amorphous SiO₂ surface with an OH density of 4.1 nm⁻², reaction C11H19O2* + H* → Hthd at a full inhibitor layer of 2,2,6,6-tetramethyl-3,5-heptanedione (enol) (bound by Hthd + OH* → C11H19O2* + H2O; 1.4 per nm²), 1.45 nm² periodic slab model by transition-state theory on HSE06-D3(BJ)//r²SCAN+rVV10 (remark: r2SCAN+rVV10 missed its lab check on layers' densities and losses; one patch of a glass that a learned potential made; the loss may only thin the layer; the reference surface relaxed to a lower form; the slab has a lower form) -> log10 of the site-normalized net reaction rate in s⁻¹ at 150 °C, with competing channels neglected -22.5, log10 of the site-normalized net reaction rate in s⁻¹ at 250 °C, with competing channels neglected -14.6, log10 of the site-normalized net reaction rate in s⁻¹ at 350 °C, with competing channels neglected -9.4, log10 of the site-normalized net reaction rate in s⁻¹ at 450 °C, with competing channels neglected -5.6